Simulation summary

crystal  space group  theory  remark  result
GaAs incorporating 30% GaP and 10^19.24 magnesium atoms per cm³, grown at 1000 °C with anion share 0.8 under a hydrogen pressure of 10^−2 bar and subsequently heat-treated at 500 °C  -  HSE (33% exact exchange) defect energies in mass action  -  decimal logarithm of the hole number density per cubic centimetre 19.19; supersaturation (μ − μ_sat) 0.0178 eV
Ba in 10 nm of Al7Ga14In15N36  -  HSE06 with charge correction, with the valence edge from PBE+U shifted to HSE06  -  energy level above the valence-band maximum (VBM) 1.144 eV
SiF₂Br(CH₃)  -  VASP (PBE-MBD)  -  lattice binding energy 42.7 kJ mol⁻¹; molar volume V/n 72.9 cm³/mol
Cs₂Al₂O₉P₂  P-1, No. 2  r²SCAN  -  cell volume per atom 16.8 Å3/atom
GaAs incorporating 42% GaP and 10^19.3 zinc atoms per cm³, grown at 1000 °C with anion share 0.6 under a hydrogen pressure of 10^−1 bar and subsequently heat-treated at 475 °C  -  VASP (PBEsol with hybrid band edges)  in holes, at the solubility limit  log₁₀ of the upper limit on doping in cm⁻³ 19.74
aluminium orthoborate  P2₁/c, No. 14  r²SCAN  -  computed lowest direct bandgap 7.17 eV
phosphorus-doped WS₂ containing 25 mol% MoS₂, with a dopant concentration of 10^17.5 cm⁻³, grown at 1025 °C and anion share 0.5  -  VASP (PBEsol)  an upper limit  decimal logarithm of the compensation charge density in cm⁻³ 12
SnK₂Te₂  Pnma, No. 62  r2SCAN+rVV10  -  cell volume per atom 42.5 Å3/atom